First-principles data

With HSE06-D3(BJ)//r2SCAN+rVV10 with a CCSD(T) cluster correction, we obtain for the etch step (*Si)GeH2F + HCl(g) → *SiH + GeH2ClF(g) (HCl breaking the last Ge-Si back bond) on Si(111), with one H on each top Si atom (1.15 nm² cell) (remark: r2SCAN+rVV10 missed its lab check on barriers) an activation barrier (from the adsorbed state) of 1.86 eV, a transition-state energy (relative to the separated reactants) of 1.56 eV and a reverse barrier (from the adsorbed products) of 1.98 eV.

Calculations on the reaction H2(g) + Cl* → H* + HCl(g) (exchange with a surface group; the two bonds swap partners) at a surface Ge atom next to Si on Si(001)-2x1:Cl (2.36 nm² supercell) with HSE06-D3(BJ)//r2SCAN+rVV10 (remark: not checked against measurements; other bonds change too) yield an activation barrier (from the adsorbed state) of 1.74 eV, a transition-state energy (relative to the separated reactants) of 1.69 eV and a reverse barrier (from the adsorbed products) of 1.35 eV.

Calculations on the etch step (*O)2Si(CH3)2 + HCl(g) → (*O)SiCl(CH3)2 + *OH (HCl breaking the Si-O back bond) on a-SiO2 with 4.1 Si-CH3 groups/nm² (Si site with initial bond lengths Si-O 1.64, 1.65 Å and Si-C 1.84, 1.85 Å, breaking the 1.65 Å bond, 1.45 nm² cell) with rev-vdW-DF2//r2SCAN+rVV10 (remark: r2SCAN+rVV10 missed its lab check on barriers; may include the release of crowding strain; one patch of a glass that a learned potential made; one site of one small amorphous model) yield an activation barrier (from the adsorbed state) of 1.28 eV, a transition-state energy (relative to the separated reactants) of 0.97 eV and a reverse barrier of 0.62 eV.

With optB88-vdW//r2SCAN+rVV10, we obtain for the reaction O-H* + HfCpCl3 → O-HfCl3* + CpH (HfCpCl3 = trichloro(cyclopentadienyl)hafnium) on TiN(111) terminated by a full O overlayer where the next N plane would sit, with one H per three O (surface cell area 0.93 nm²) (remark: r2SCAN+rVV10 missed its lab check on barriers) an activation barrier (from the adsorbed state) of 0.96 eV and a transition-state energy (relative to the separated reactants) of -0.06 eV.